Calculated properties

Sn2MgSb3 (space group P-3m1) by r2SCAN => ΔHf -0.05 eV atom⁻¹
Zn2CdO3 (space group Cc) by r2SCAN => atomic volume 13.1 A^3/atom
TiPtO4 (space group Cmmm), temperature: 300 by Boltzmann equation in r²SCAN+U => average lattice thermal conductivity at 300 K from the Boltzmann transport equation with r2SCAN+U 29.34 W/(m·K), lowest directional κL at 300 K (r2SCAN+U, phonon BTE) 19.53 W/(m·K), r2SCAN+U Boltzmann-transport phonon thermal conductivity anisotropy factor (highest/lowest direction) at T = 300 K 2.49, mean phonon Γ/ω at 300 K (r2SCAN+U BTE) 1.85 %, off-diagonal share of the phonon thermal conductivity at 300 K in an r2SCAN+U BTE calculation 1.32 %
Ta2HfSb (010) (space group Cmcm) by r²SCAN+rVV10 => specific surface energy 1.44 J/m²
YTiSbO6 (space group P312), temperature: 300 by Boltzmann equation in r²SCAN => mean κ_lat at T = 300 K obtained by solving the phonon Boltzmann equation with r2SCAN force constants 8.44 W/(m·K), smallest principal value of the lattice thermal conductivity tensor at 300 K calculated with the r²SCAN functional 7.40 W/(m·K), max-to-min anisotropy ratio of the phonon thermal conductivity at 300 K from r²SCAN BTE calculations 1.20, mean relative phonon linewidth at 300 K (BTE, r2SCAN) 1.71 %, relative coherence contribution to the lattice thermal conductivity at 300 K (BTE, r2SCAN) 3.03 %
BeK4Sb2 (0001) (space group R-3m) by r²SCAN+rVV10 => specific surface energy 0.19 J/m²
V4Ta2O9 (space group C2/c) by r²SCANh => ΔHf -2.82 eV atom⁻¹
As4S5 (space group P21/m) by DD-r²SCANH with spin-orbit coupling => theoretical VBM–CBM gap 2.93 eV
RbNbSe3 (space group P212121), temperature: 600, bands: hse06, carriers: electrons, doping: 19 by perturbation theory (r²SCAN) => clamped-ion permittivity ε∞ used for AMSET transport calculations 9.1
Mg3CdPo4 (space group P-43m), temperature: 600 by Boltzmann equation in r²SCAN+rVV10 => mean relative phonon linewidth at 600 K (BTE, r2SCAN) 5.68 %
calciotantite (Ta4CaO11) by r²SCAN+U => magnetization M 0.00 μ_B/atom
OsSc4Cl4 (space group C2/c) by r²SCAN+rVV10 => shear modulus G 32 GPa, Young's modulus of elasticity 81 GPa